Se dopant occupying Si site 3 in plane 1 of an amorphous Ti0.50Si0.50 contact to Si (4 Ti and 2 Si nearest neighbors, sample 14) by a tunnelling model on HSE06 + SOC → log10(ρc [Ω·cm²]) -9.18
substitutional P on Si site 1 of plane 1, with 4 Si nearest neighbors, in sample 3 of an amorphous Zr0.50Si0.50 contact to Si by a tunnelling model on HSE06 + SOC → log10(ρc [Ω·cm²]) -9.31
C for Si in the film (site 1, with 6 Ti and 2 Si as neighbours) at a contact of amorphous Ti0.50Si0.50 on Si, sample 11 by a tunnelling model on r2SCAN (VASP, relaxed) → log10(ρc [Ω·cm²]) -9.21
substitutional Al on Si site 3 of plane 2, with 4 Si nearest neighbors, in sample 4 of an amorphous Ni0.50Si0.50 contact to Si by a tunnelling model on HSE06 + SOC (our DFT code) → log10(ρc [Ω·cm²]) -9.29
substitutional As on Si site 3 of plane 3, with 4 Si nearest neighbors, in sample 4 of an amorphous Y0.33Si0.67 contact to Si by a tunnelling model on HSE06 + SOC (our DFT code) → log10(ρc [Ω·cm²]) -9.34
Sn in a void of the film (site 2, with 2 Ti and 6 Si as neighbours) at a contact of amorphous Ti0.33Si0.67 on Si, sample 3 by a tunnelling model on HSE06 + SOC (our DFT code) → log10(ρc [Ω·cm²]) -9.01
Sb for Si in plane 2 (site 1, with 4 Si as neighbours) at a contact of amorphous Co0.50Si0.50 on Si, sample 4 by a tunnelling model on r2SCAN (VASP, relaxed) → log10(ρc [Ω·cm²]) -9.31
B for Si in plane 4 (site 1, with 2 Ge and 2 Si as neighbours) at a contact of amorphous Ti0.50(Si,Ge)0.50 on Si0.5Ge0.5, sample 14 by a tunnelling model on r2SCAN (VASP, relaxed) → log10(ρc [Ω·cm²]) -9.41
amorphous Ti0.33(Si,Ge)0.67 contact to Si0.5Ge0.5 with Si replaced by In at film site 7 (sample 4, neighbouring atoms 4 Ti, 2 Ge and 2 Si) by a tunnelling model on r2SCAN (VASP, relaxed) → log10(ρc [Ω·cm²]) -8.88
a-Ti0.50Si0.50/Si contact sample #19 with Si-site In in the film (site #1, neighbors 3 × Ti, 2 × Si) by a tunnelling model on r2SCAN (VASP, relaxed) → log10(ρc [Ω·cm²]) -9.10
a-Ti0.50Ge0.50/Ge contact sample #1 with Ge-site Ga in the film (site #11, neighbors 8 × Ti, 1 × Ge) by a tunnelling model on HSE06 + SOC → log10(ρc [Ω·cm²]) -9.00
P_Si defect coordinated to 2 Ge and 2 Si at site 1 in plane 3 of Si0.5Ge0.5/a-Ti0.50(Si,Ge)0.50 junction sample 9 by a tunnelling model on HSE06 + SOC → log10(ρc [Ω·cm²]) -9.37
substitutional P on Si site 8 of plane 5, with 4 Si nearest neighbors, in wide sample 1 of an amorphous Ti0.50Si0.50 contact to Si by a tunnelling model on r2SCAN (our DFT code, unrelaxed) → log10(ρc [Ω·cm²]) -9.51
substitutional Sb on Si site 2 of plane 3, with 4 Si nearest neighbors, in sample 2 of an amorphous Ti0.62Si0.38 contact to Si by a tunnelling model on r2SCAN (VASP, relaxed, force limit: 0.01) → log10(ρc [Ω·cm²]) -9.39
amorphous Ti0.50Si0.50 contact on Si (wide sample 2) with S in place of the Si atom at site 1 in the film (adjacent to 2 Ti and 4 Si) by a tunnelling model on r2SCAN (VASP, unrelaxed) → log10(ρc [Ω·cm²]) -9.35
substitutional Sb on Si site 1 of plane 1, with 4 Si nearest neighbors, in sample 1 of an amorphous Pt0.50Si0.50 contact to Si by a tunnelling model on HSE06 + SOC → log10(ρc [Ω·cm²]) -8.87
As for Si in plane 2 (site 1, with 4 Si as neighbours) at a contact of amorphous Ti0.33Si0.67 on Si, sample 2 by a tunnelling model on r2SCAN (VASP, relaxed) → log10(ρc [Ω·cm²]) -9.30
Sn_Ge at the a-Ti0.50(Si,Ge)0.50/Si0.5Ge0.5 contact (plane 2, site 5, 3 Ge + 1 Si neighbours, wide sample 9) by a tunnelling model on r2SCAN (VASP, relaxed, force limit: 0.01) → log10(ρc [Ω·cm²]) -8.89
In dopant occupying Si site 2 in plane 1 of an amorphous Co0.50Si0.50 contact to Si (3 Co and 4 Si nearest neighbors, sample 1) by a tunnelling model on HSE06 + SOC → log10(ρc [Ω·cm²]) -9.02
Sb_Si defect coordinated to 2 Ge and 2 Si at site 1 in plane 3 of Si0.5Ge0.5/a-Ti0.50(Si,Ge)0.50 junction sample 2 by a tunnelling model on r2SCAN (VASP, relaxed, spin orbit: False) → log10(ρc [Ω·cm²]) -9.39
substitutional Ga on Si site 1 of plane 3, with 4 Si nearest neighbors, in sample 3 of an amorphous Zr0.50Si0.50 contact to Si by a tunnelling model on HSE06 + SOC → log10(ρc [Ω·cm²]) -9.04
amorphous Ni0.50Si0.50 contact to Si with P substituted for Si at film site 4 (neighbours: 6 Ni, sample 2) by a tunnelling model on r2SCAN (VASP, relaxed) → log10(ρc [Ω·cm²]) -9.09
boron dopant occupying void site 1, next to 2 Pt, in the amorphous Pt0.50Si0.50 layer of a contact to silicon (sample 3) by a tunnelling model on r2SCAN (VASP, relaxed) → log10(ρc [Ω·cm²]) -9.23
arsenic impurity occupying germanium site 3 in plane 3, surrounded by 3 Ge and 1 Si, at an amorphous Ti0.33(Si,Ge)0.67 contact on Si0.5Ge0.5 (sample 3) by a tunnelling model on HSE06 + SOC → log10(ρc [Ω·cm²]) -9.49
substitutional Al on Si site 1 of plane 2, with 4 Si nearest neighbors, in sample 14 of an amorphous Ti0.50Si0.50 contact to Si by a tunnelling model on r2SCAN (VASP, relaxed) → log10(ρc [Ω·cm²]) -8.94
Sb for Si in plane 3 (site 1, with 4 Si as neighbours) at a contact of amorphous Ni0.50Si0.50 on Si, sample 3 by a tunnelling model on r2SCAN (VASP, relaxed) → log10(ρc [Ω·cm²]) -9.43
substitutional B on Si site 2 of plane 3, with 4 Si nearest neighbors, in sample 26 of an amorphous Ti0.50Si0.50 contact to Si by a tunnelling model on r2SCAN (VASP, relaxed) → log10(ρc [Ω·cm²]) -8.95
aluminum impurity occupying germanium site 3 in plane 5, surrounded by 3 Ge and 1 Si, at an amorphous Ti0.50(Si,Ge)0.50 contact on Si0.5Ge0.5 (sample 9) by a tunnelling model on r2SCAN (VASP, relaxed, k points: 4) → log10(ρc [Ω·cm²]) -9.44
Ga for Si in plane 2 (site 1, with 1 Ge and 3 Si as neighbours) at a contact of amorphous Ti0.62(Si,Ge)0.38 on Si0.5Ge0.5, sample 3 by a tunnelling model on HSE06 + SOC → log10(ρc [Ω·cm²]) -9.02
Se substituted for Ge in an amorphous Ti0.50(Si,Ge)0.50 contact layer on Si0.5Ge0.5 (wide sample 3, site 10, 6 Ti and 1 Ge neighbors) by a tunnelling model on r2SCAN (VASP, relaxed) → log10(ρc [Ω·cm²]) -8.97
substitutional P on Si site 4 of plane 2, with 4 Si nearest neighbors, in sample 2 of an amorphous Pt0.50Si0.50 contact to Si by a tunnelling model on r2SCAN (VASP, unrelaxed) → log10(ρc [Ω·cm²]) -9.29
substitutional In on Si site 4 of plane 2, with 4 Si nearest neighbors, in sample 2 of an amorphous Mo0.33Si0.67 contact to Si by a tunnelling model on r2SCAN (VASP, relaxed) → log10(ρc [Ω·cm²]) -9.04